Computed values

We ran hybrid DFT (HSE06) on a (010) slab of RbHg2InTe4 (No. 23) (8.8 Å thick film) and found that its surface formation energy is 0.1 J/m².

When YSc5SiSe3S2 (No. 8) is calculated with PET-MAD-S 1.6 (machine-learned potential), the K0 is 82 GPa.

When the (11-20) surface of IrF3 (R-3c) (4.9 Å film) is calculated with DFT (r2SCAN), the ionisation energy is 6.8 eV.

When Hf4TaNb3N4 (I4mm) is calculated with hybrid DFT (HSE06), the ΔEf is -1.2 eV atom⁻¹.